Simulation summary

Formula & System & Method & Remark & Result \\
\hline
a-HfO$_{2}$ with 6.7 F/nm² & etch step *HfF5 + HCl(g) → *HfF5-Cl + H (on 1 O) (HCl splitting its H-Cl bond), at a site where one Hf atom starts bonded to F at 1.89, F at 2.06, F at 2.09, F at 2.15, F at 2.16, O at 1.96 Å, 1.19 nm² cell & r2SCAN+rVV10 & one patch of a glass that a learned potential made; one site of one small amorphous model; the surface is metastable, as it has a lower form & Bader charge of the reacting Hf atom at the transition state 2.83 e; Bader charge of the reacting O atom at the transition state -1.35 e; Bader charge of the reacting Cl atom at the transition state -0.51 e; Bader charge of the reacting H atom at the transition state 0.47 e \\
bare TiSi$_{2}$ (C54) (001) & reaction Hf(OiPr)4 → Hf(OiPr)3* + OiPr* (with further changes of bonds; Hf(OiPr)4 = tetraisopropoxohafnium), 1.57 nm² surface unit cell & r2SCAN+rVV10 & other bonds change too; the slab has a lower form & Bader charge of the reacting Hf atom at the transition state 2.13 e; Bader charge of the reacting O atom at the transition state -1.21 e \\
Ru(0001) (clean surface) & reaction HfCl4 → HfCl3* + Cl* at a full inhibitor layer of pyridine (bound by pyridine → pyridine*; 2.5 per nm²), less one molecule per cell,, 1.57 nm² surface unit cell & r2SCAN+rVV10 & an unconfirmed saddle; the inhibitors move aside, over an unknown barrier & Bader charge of the reacting Hf atom at the transition state 2.21 e; Bader charge of the reacting Cl atom at the transition state -0.59 e \\
hydroxylated α-cristobalite SiO$_{2}$(101) with 4.9 single silanols per nm² & reaction O-Hf(OMe)3* → O-HfH(OMe)2* + H2C=O (β-hydride elimination; following O-H* + Hf(OMe)4 → O-Hf(OMe)3* + MeOH; the grafted Hf is bonded to one O and one OH of the surface), surface cell area 1.63 nm² & r2SCAN+rVV10 & the saddle may be that of another motion & Bader charge of the reacting Hf atom at the transition state 2.61 e; Bader charge of the reacting C atom at the transition state 1.04 e; Bader charge of the reacting O atom at the transition state -1.20 e; Bader charge of the reacting H atom at the transition state -0.56 e \\
β-phase Si$_{3}$N$_{4}$ (0001) surface functionalized with NH$_{2}$ at 6.0 groups/nm² and NH at 6.0 groups/nm² & etch step (*N)2(*NH)HfF + H2O(g) → (*N)2HfF(OH)···*NH2 (H2O adding across the Hf-N back bond (to *NH); Hf in place of the reacting Si atom; the site also has a dative bond to *NH), 1.50 nm² supercell & r2SCAN+rVV10 & charges from the smooth valence density & Bader charge of the reacting Hf atom at the transition state 2.52 e; Bader charge of the reacting N atom at the transition state -1.79 e; Bader charge of the reacting O atom at the transition state -1.32 e; Bader charge of the reacting H atom at the transition state 0.59 e \\
HfF$_{4}$(100) surface & ligand transfer F* + Si(CH3)4 → CH3* + SiF(CH3)3, which hands CH3 to a top Hf atom (originally bonded to 6 F), surface unit cell of 1.52 nm² & r2SCAN+rVV10 & - & Bader charge of the reacting Hf atom at the transition state 2.84 e; Bader charge of the reacting F atom at the transition state -0.79 e; Bader charge of the reacting Si atom at the transition state 2.85 e; Bader charge of the reacting C atom at the transition state -0.55 e \\
bare TiN(100) surface & reaction HfCl4 → HfCl3* + Cl* at a full inhibitor layer of butanal (bound by butanal → C4H7O* + ½ H2; 5.6 per nm²), 1.78 nm² surface unit cell & r2SCAN+rVV10 & an unconfirmed saddle; other bonds change too & Bader charge of the reacting Hf atom at the transition state 2.53 e; Bader charge of the reacting Cl atom at the transition state -0.67 e \\
hydroxylated monoclinic ZrO2(-111), with 4.5 bridging OH per nm² & reaction O-Hf(NMe2)3* + H2O → O-Hf(NMe2)2(OH)* + HNMe2 (co-reactant's ligand exchange; following O-H* + Hf(NMe2)4 → O-Hf(NMe2)3* + HNMe2; the grafted Hf is bonded to two O of the surface), 1.33 nm² cell & r2SCAN+rVV10 & - & Bader charge of the reacting Hf atom at the transition state 2.56 e; Bader charge of the reacting N atom at the transition state -1.24 e; Bader charge of the reacting O atom at the transition state -1.23 e; Bader charge of the reacting H atom at the transition state 0.57 e \\
Cu(111) (clean surface) & reaction HfCp(NMe2)3 → Hf(C5H5)(NMe2)2* + NMe2* (HfCp(NMe2)3 = (cyclopentadienyl)tris(dimethylamido)hafnium) at a full inhibitor layer of HCOOH (bound by HCOOH → CHO2* + ½ H2; 6.7 per nm²), less one molecule per cell,, 1.48 nm² surface unit cell & r2SCAN+rVV10 & the inhibitors move aside, over an unknown barrier & Bader charge of the reacting Hf atom at the transition state 2.44 e; Bader charge of the reacting N atom at the transition state -1.12 e \\
adsorbate-free (010) face of NiSi (Miller indices referred to the Pnma cell with b shortest) & reaction HfCl4 → HfCl3* + Cl* at a full inhibitor layer of aniline (bound by aniline → C6H6N* + H*; 2.7 per nm²), less one molecule per cell,, 1.13 nm² surface unit cell & r2SCAN+rVV10 & other bonds change too; the slab has a lower form & Bader charge of the reacting Hf atom at the transition state 2.15 e; Bader charge of the reacting Cl atom at the transition state -0.79 e \\
hydroxylated α-Al$_{2}$O$_{3}$ substrate, (0001) face, bridging OH site density 15.3 nm⁻² & reaction O-H* + O-Hf(OH)3* → (O)2Hf(OH)2* + H2O (condensation; following O-H* + HfCl4 → O-HfCl3* + HCl and then O-HfCl3* + H2O → O-HfCl2(OH)* + HCl and then O-HfCl2(OH)* + H2O → O-HfCl(OH)2* + HCl and then O-HfCl(OH)2* + H2O → O-Hf(OH)3* + HCl; the grafted Hf is bonded to one O and two OH of the surface), surface cell area 1.37 nm² & r2SCAN+rVV10 & - & Bader charge of the reacting Hf atom at the transition state 2.74 e \\
AlN(0001) with 0.75 ML NH$_{2}$ + 0.25 ML NH$_{3}$ on the surface Al atoms & reaction N-H* + Hf(OtBu)4 → N-Hf(OtBu)3* + tBuOH (Hf(OtBu)4 = tetrakis(tert-butoxo)hafnium), 1.00 nm² surface unit cell & r2SCAN+rVV10 & crowded by its periodic images; the polar slab has an unscreened field & Bader charge of the reacting Hf atom at the transition state 2.66 e; Bader charge of the reacting O atom at the transition state -1.22 e \\